the aqueous species Ga(C2O4)3³⁻ (octahedral, singlet, ligand bound by 6 carboxyl O; ligand, in any protonation state: oxalate) was studied in B3LYP-D4/C-PCM with no outer waters, where its distance from the Ga center to the coordinated carboxyl oxygen equals 1.992 Å.